Q: What does MS2 give for a neutral vacancy on the phosphorus sublattice (site 1 of 2) in As1 In3 P2 (space group #186) (supercell of 36 atoms) (remark: doubtful)?
A: The net μ_spin per cell is 0.132 μB and the maximum atom-resolved spin moment is 0.016 μB.